With r2SCAN, we obtain for trigonal In$_3$Te$_2$S (space group No. 164) (-1.5% (0001) biaxial strain) a relative change in the (0001) interplanar spacing of 1.885 %.

Calculations on Sc4In3N7 (space group R-3m) (-1% biaxial strain in the (0001) plane) with PBE yield a relative change in the (0001) interplanar spacing of 0.489 %.

With PBEsol, we obtain for trigonal Zr$_2$NbN$_3$ (space group No. 164) (+2% (0001) biaxial strain) a relative change in the (0001) interplanar spacing of -1.793 %.

Calculations on Ni2AgIn (space group P-6m2) (-1.5% biaxial strain in the (0001) plane) with PBEsol yield a relative change in the (0001) interplanar spacing of 1.291 %.

Calculations on hexagonal Ca$_5$As$_3$H (space group No. 193) (+2% (0001) biaxial strain) with PBEsol yield a relative change in the (0001) interplanar spacing of -1.149 %.

With PBEsol, we obtain for hexagonal ordered Hf$_{0.5}$Zr$_{0.5}$ (space group No. 187) (+2% (0001) biaxial strain) a relative change in the (0001) interplanar spacing of -1.475 %.

Calculations on Li2TaNbO6 (space group R-3) (-2% biaxial strain in the (0001) plane) with PBEsol yield a relative change in the (0001) interplanar spacing of 1.482 %.

With PBE, we obtain for rhombohedral Bi$_2$RuFeO$_6$ (space group No. 146) (-0.8% (0001) biaxial strain) a relative change in the (0001) interplanar spacing of 1.242 %.

With r2SCAN, we obtain for rhombohedral TaMo (space group No. 166) (+1.5% (0001) biaxial strain) a relative change in the (0001) interplanar spacing of -1.445 %.

Calculations on rhombohedral ordered CoGe$_{0.25}$Si$_{0.75}$ (space group No. 146) (-1% (0001) biaxial strain) with r2SCAN yield a relative change in the (0001) interplanar spacing of 0.797 %.

With PBEsol, we obtain for hexagonal LiO (+1.5% (0001) biaxial strain) a relative change in the (0001) interplanar spacing of -0.243 %.

With LDA, we obtain for ScZnAlO4 (space group R3m) (-0.75% biaxial strain in the (0001) plane) a relative change in the (0001) interplanar spacing of 0.647 %.

Calculations on Ta4SnSe10 (space group R3m) (-1.2% biaxial strain in the (0001) plane) with PBE+D3(BJ) yield a relative change in the (0001) interplanar spacing of 0.743 %.

With PBE+D3(BJ), we obtain for trigonal ordered MoS$_{1.25}$Se$_{0.75}$ (space group No. 156) (+2.4% (0001) biaxial strain) a relative change in the (0001) interplanar spacing of -0.841 %.

Calculations on hcp Co (space group No. 194) (-0.8% (0001) biaxial strain) with PBE yield a relative change in the (0001) interplanar spacing of 0.440 %.

With PBE, we obtain for 4H-SiC (+2% (0001) biaxial strain) a relative change in the (0001) interplanar spacing of -0.359 %.

With PBEsol, we obtain for rhombohedral Mo$_6$Cu$_7$ (space group No. 166) (+1% (0001) biaxial strain) a relative change in the (0001) interplanar spacing of -0.747 %.

With PBEsol, we obtain for κ-Hf$_9$W$_4$S (-1% (0001) biaxial strain) a relative change in the (0001) interplanar spacing of 0.956 %.

With PBE, we obtain for rhombohedral La$_2$NP (space group No. 166) (-3% (0001) biaxial strain) a relative change in the (0001) interplanar spacing of 2.354 %.

Calculations on hexagonal TiSiC$_2$ (space group No. 186) (+1% (0001) biaxial strain) with PBE yield a relative change in the (0001) interplanar spacing of -0.928 %.

With PBE, we obtain for trigonal ScCu$_2$InO$_4$ (space group No. 164) (-1% (0001) biaxial strain) a relative change in the (0001) interplanar spacing of 0.570 %.

Calculations on TaNb2N3 (space group R32) (-3% biaxial strain in the (0001) plane) with PBEsol yield a relative change in the (0001) interplanar spacing of 1.211 %.

Calculations on rhombohedral Al$_2$NP (space group No. 160) (-1.5% (0001) biaxial strain) with PBEsol yield a relative change in the (0001) interplanar spacing of 0.773 %.

Calculations on rhombohedral NaBiS$_2$ (space group No. 166) (-0.5% (0001) biaxial strain) with PBE yield a relative change in the (0001) interplanar spacing of 0.403 %.